Within HSE06, V_C near the SiO2/4H-SiC(11-20) interface (5.3 Å into the 4H-SiC from interface 1, at a site bonded to 4 Si) (remark: one site in one model; this method missed its lab check) is found to have a disproportionation energy U_eff for 2 D^q → D^(q+1) + D^(q−1), q = +1 of 0.07 eV, a disproportionation energy U_eff for 2 D^q → D^(q+1) + D^(q−1), q = 0 of 1.23 eV and a disproportionation energy U_eff for 2 D^q → D^(q+1) + D^(q−1), q = -1 of -0.05 eV.
interstitial H near the interface of SiO2 on relaxed Si0.75Ge0.25(001) (0.2 Å into the Si0.75Ge0.25 from interface 1, bonded to 2 Si at charge +1, bonded to 1 Si at charge -1) was studied in TASK (remark: one site in one model; its depth differs with its charge; the same calculation in HSE06 missed its lab check), where its disproportionation energy U_eff for 2 D^q → D^(q+1) + D^(q−1), q = 0 equals -0.32 eV.
interstitial H in the Si3N4/Si(111) interface region (1.3 Å into the amorphous Si3N4 from interface 2, bonded to 1 N at charge +1, bonded to 1 N at charge -1) was studied in TASK (remark: one site in one model; its rebonding leaves an atom further out short of a bond; the H stays a proton, with its electrons on the stack's own atoms; not converged with the cell's size; the same calculation in HSE06 missed its lab check), where its disproportionation energy U_eff for 2 D^q → D^(q+1) + D^(q−1), q = 0 equals 0.11 eV.
Within TASK, V_Ga near the interface of Al2O3 on Ga-terminated GaAs(001) (9.0 Å into the GaAs from interface 2, the lower cation-terminated (001) face of GaAs against Al2O3, at a site bonded to 4 As) (remark: one site in one model; the defect moves or rebonds away from this site; not converged with the cell's size; the same calculation in HSE06 missed its lab check) is found to have a disproportionation energy U_eff for 2 D^q → D^(q+1) + D^(q−1), q = 0 of -1.39 eV and a disproportionation energy U_eff for 2 D^q → D^(q+1) + D^(q−1), q = -1 of 0.86 eV.
a near-interface V_P at the Al2O3/InP(001) interface, In-terminated (7.9 Å into the InP from interface 2, the lower cation-terminated (001) face of InP against Al2O3, at a site bonded to 4 In) was studied in HSE06 (remark: one site in one model; this method missed its lab check), where its disproportionation energy U_eff for 2 D^q → D^(q+1) + D^(q−1), q = +2 equals -0.33 eV, its disproportionation energy U_eff for 2 D^q → D^(q+1) + D^(q−1), q = +1 equals 0.98 eV and its disproportionation energy U_eff for 2 D^q → D^(q+1) + D^(q−1), q = 0 equals -0.22 eV.
Within TASK, a vacant O site near the interface of SiO2 on both polar faces of Al0.25Ga0.75N (4.1 Å into the amorphous SiO2 from interface 2, the N face, (000-1), of Al0.25Ga0.75N against SiO2, at a site bonded to 2 Si) (remark: one site in one model; the same calculation in HSE06 missed its lab check) is found to have a disproportionation energy U_eff for 2 D^q → D^(q+1) + D^(q−1), q = +1 of -0.32 eV.
Within HISS, an O vacancy near the o-HfO2(100)/a-Al2O3 interface (4.6 Å into the orthorhombic HfO2 from interface 2, at a site bonded to 3 Hf) (remark: one site in one model; the same calculation in HSE06 missed its lab check) is found to have a disproportionation energy U_eff for 2 D^q → D^(q+1) + D^(q−1), q = +1 of 0.55 eV, a disproportionation energy U_eff for 2 D^q → D^(q+1) + D^(q−1), q = 0 of 1.49 eV and a disproportionation energy U_eff for 2 D^q → D^(q+1) + D^(q−1), q = -1 of -0.35 eV.
N on O's site near the interface of amorphous HfO2 on amorphous InGaZn4O7 (0.2 Å into the amorphous InGaZn4O7 from interface 2, at a site bonded to 2 Hf + 1 Zn) was studied in TASK (remark: one site in one model; includes a wider rearrangement of the stack; not converged with the cell's size; the same calculation in HSE06 missed its lab check), where its disproportionation energy U_eff for 2 D^q → D^(q+1) + D^(q−1), q = +4 equals 1.07 eV, its disproportionation energy U_eff for 2 D^q → D^(q+1) + D^(q−1), q = +3 equals 0.41 eV and its disproportionation energy U_eff for 2 D^q → D^(q+1) + D^(q−1), q = +2 equals -0.44 eV.
Within DD-PBE0, N on O's site in amorphous Ga-Zn oxide (Ga:Zn = 5:1) (at an O site originally bonded to Ga at 1.84 Å, Ga at 1.86 Å, Ga at 2.01 Å) (remark: a learned potential made the glass; not checked against measurements, and a related check on crystals missed; a single hole may be bound too weakly; one site in one model; may include the glass's own relaxation; includes a lasting rearrangement of the glass) is found to have a defect correlation energy U_eff of 0.90 eV.
Within HSE06, extra H atom at an interstitial site near the amorphous Al2O3/amorphous Si3N4 interface (3.8 Å into the amorphous Si3N4 from interface 2, bonded to 1 N at charge +1, bonded to 1 Si at charge -1) (remark: one site in one model; its rebonding leaves an atom further out short of a bond; the H stays a proton, with its electrons on the stack's own atoms; not converged with the cell's size; its depth differs with its charge; this method missed its lab check) is found to have a disproportionation energy U_eff for 2 D^q → D^(q+1) + D^(q−1), q = 0 of -2.47 eV.
Within TASK, oxygen vacancy near the interface of germanium (111) with GeO2 (0.6 Å into the amorphous GeO2 from interface 1, at a site bonded to 2 Ge) (remark: one site in one model; the same calculation in HSE06 missed its lab check) is found to have a disproportionation energy U_eff for 2 D^q → D^(q+1) + D^(q−1), q = 0 of 2.57 eV and a disproportionation energy U_eff for 2 D^q → D^(q+1) + D^(q−1), q = -1 of 0.07 eV.
extra In atom at an interstitial site near the amorphous Al2O3/amorphous InGaZn4O7 interface (4.5 Å into the amorphous Al2O3 from interface 2, bonded to 6 O at charge +3, bonded to 1 Al + 1 O at charge +1) was studied in TASK (remark: one site in one model; the same calculation in HSE06 missed its lab check), where its disproportionation energy U_eff for 2 D^q → D^(q+1) + D^(q−1), q = +2 equals -0.74 eV.
Within r²SCAN, extra O atom at an interstitial site near the amorphous Al2O3/amorphous InGa3Zn2O8 interface (3.6 Å into the amorphous Al2O3 from interface 1, bonded to 1 Al + 1 O at charge +1, bonded to 4 Al at charge -2) (remark: one site in one model; the same calculation in HSE06 missed its lab check) is found to have a disproportionation energy U_eff for 2 D^q → D^(q+1) + D^(q−1), q = 0 of 1.03 eV and a disproportionation energy U_eff for 2 D^q → D^(q+1) + D^(q−1), q = -1 of 0.31 eV.
an In vacancy near the interface of pseudomorphic In0.5Ga0.5As on InP(001) (5.1 Å into the In0.5Ga0.5As from interface 1, at a site bonded to 4 As) was studied in TASK (remark: one site in one model; the same calculation in HSE06 missed its lab check), where its disproportionation energy U_eff for 2 D^q → D^(q+1) + D^(q−1), q = -2 equals 0.26 eV.
Within HISS, extra O atom at an interstitial site near the amorphous Al2O3/amorphous In3GaZn2O8 interface (6.2 Å into the amorphous In3GaZn2O8 from interface 2, bonded to 1 In + 2 O at charge +2, bonded to 2 In + 1 Zn at charge -2) (remark: one site in one model; the defect moves or rebonds away from this site; not converged with the cell's size; its depth differs with its charge; the same calculation in HSE06 missed its lab check) is found to have a disproportionation energy U_eff for 2 D^q → D^(q+1) + D^(q−1), q = -1 of -0.60 eV.
interstitial B near the interface of SiO2 on Si(001) (model 2) (0.6 Å into the Si from interface 1, bonded to 2 O + 1 Si at charge +1, bonded to 2 O + 1 Si at charge -1) was studied in HSE06 (remark: one site in one model; includes a wider rearrangement of the stack; not converged with the cell's size; this method missed its lab check), where its disproportionation energy U_eff for 2 D^q → D^(q+1) + D^(q−1), q = 0 equals 0.79 eV.